Simulation summary

| Crystal | Space group | Functional | Result |
|---|---|---|---|
| darapskite (Na3(NO3)(SO4)·H2O) | - | r²SCAN+rVV10 | per-atom electron population of the occupied O(2p) states 4.8; centre of gravity of the occupied O 2p states with respect to the top of the valence band -2.79 eV |
| Cu2CdSiSe4 | #121 | DFT-r2SCAN | per-atom electron population of the occupied Cu(3d) states 9.8; centre of gravity of the occupied Cu 3d states with respect to the top of the valence band -1.72 eV; per-atom electron population of the occupied Cd(4d) states 10; centre of gravity of the occupied Cd 4d states with respect to the top of the valence band -9.01 eV; per-atom electron population of the occupied Si(3p) states 2.3; per-atom electron population of the occupied Se(4p) states 4.8 |
| Sc2ZrGa | #123 | DFT-r2SCAN | per-atom electron population of the occupied Sc(3d) states 1.8; occupied Sc 3d band center relative to the Fermi level -1.35 eV; per-atom electron population of the occupied Zr(4d) states 3.2; occupied Zr 4d band center relative to the Fermi level -1.49 eV; per-atom electron population of the occupied Ga(4s) states 1.2; occupied Ga 4s band center relative to the Fermi level -6.62 eV |
| Ba5H4S2 | R-3m | r²SCAN+rVV10 | per-atom electron population of the occupied Ba(5p) states 6.0; occupied Ba 5p band center relative to the Fermi level -13.97 eV; per-atom electron population of the occupied H(1s) states 1.6; occupied H 1s band center relative to the Fermi level -3.51 eV; per-atom electron population of the occupied S(3p) states 5.5; occupied S 3p band center relative to the Fermi level -2.96 eV |